W2SO5 (space group P4mm); DFT-HSE06 (remark: doubtful: the cell and its end members may not have kept one structure); energy of mixing from WO3 and WS3 in the P4/nmm structure: 6.320 meV/atom